We ran PBEsol on a (010)-oriented surface of Be$_2$HgS$_4$Zn (No. 8) (5.5 Å film) and found that its conduction band minimum below the vacuum level is 3.9 eV. When AlCa$_2$F$_8$ (No. 12) is calculated with LDA, the average DOS within approximately ±0.4 eV of the Fermi level is 0.981 states/eV per atom. We ran HSE06 on BaSrUNiO<sub>6</sub> (F-43m) (remark: doubtful: the cell and its end members may not have kept one structure) and found that its mixing energy relative to Ba$_2$UNiO$_6$ and Sr$_2$UNiO$_6$ in the Fm$\bar{3}$m structure is 4.338 meV/atom. When a neutral Hg antisite on the Te site (HgTe) (next to 3 Cd and 1 Hg) in Cd$_5$HgS$_4$Te$_2$ (No. 1) (24-atom cell, from the pure elements) is calculated with r2SCAN+SOC (remark: doubtful: it includes the strain energy of another functional's geometry), the E$_{form}$ is 1.9 eV. When a Ni-on-Co substitution (NiCo) (next to 12 Co) in Co$_7$Ir (No. 225) (1 in 28) is calculated with r2SCAN, the average DOS within approximately ±0.4 eV of the Fermi level is 0.794 states/eV per atom, the spin polarization near E$_F$ is -64.75 %, the cell spin magnetic moment is 55.34 μ_B and the maximum atom-resolved spin moment is 1.979 μ_B. We ran GW (G₀W₀@r2SCAN) on a P-on-C substitution (PC) (next to 1 H) in ZnC$_4$H$_2$O$_4$ (No. 15) (6.25% P) and found that its theoretical E$_{LUMO}$ − E$_{HOMO}$ is 3.663 eV. We ran MN15 on a neutral As antisite on the P site (AsP) (site 4 of 5) in Al$_3$AsIn$_3$P$_5$ (No. 25) (24-atom cell) and found that its theoretical widest DOS gap near the Fermi level E$_F$ is 3.027 eV and its theoretical E$_{LUMO}$ − E$_{HOMO}$ is 3.027 eV. We ran PBEsol+DMFT on a film, in (10$\bar{1}$0) orientation, of InTi$_3$ (about 10 Å thick, with Sn for the outermost In) and found that its largest lasting magnetic moment of any d shell in the paramagnetic regime is 0.674 μ_B, its largest unscreened (instantaneous) d-shell local moment is 1.790 μ_B and its QP mass enhancement is 1.420. We ran PBEsol on a neutral Mg antisite on the Zn site (MgZn) in Mg$_2$Rh$_2$Zn (No. 127) (40-atom cell, from the pure elements) and found that its E$_{form}$ is 0.3 eV. We ran BEEF-vdW on a film, in (11$\bar{2}$0) orientation, of CuRu (about 8 Å thick, with Co for the outermost Ru) and found that its work function is 4.6 eV. We ran r2SCAN+SOC on Ge$_2$IrLaMg (No. 119) (remark: doubtful: it includes the strain energy of another functional's geometry) and found that its formation energy is -0.7 eV per atom. When AgInZr$_2$ (No. 123) is calculated with mBEEF, the average DOS within approximately ±0.4 eV of the Fermi level is 0.765 states/eV per atom. We ran r2SCAN+SOC on a (110)-oriented surface of BiGaSr (No. 62) (8.4 Å film) and found that its theoretical energy band gap is 0.0 eV. We ran SevenNet-0 (machine-learned potential) on AuHf$_4$Ir (No. 123) and found that its mean atomic volume is 20 Å³/atom. When CGeSn$_2$ (No. 12) is calculated with r2SCAN, the average DOS within approximately ±0.4 eV of the Fermi level is 0.116 states/eV per atom. We ran r2SCAN on Al$_3$CuNiPdZr$_3$ (No. 174) and found that its a is 6.654 Å, its cell length c is 3.912 Å, its density is 6.456 g/cm^3, its average nearest-neighbor distance ⟨d$_{NN}$⟩ is 2.600 Å and its Zr–neighbour distance averaged over the 11 closest atoms is 2.938 Å.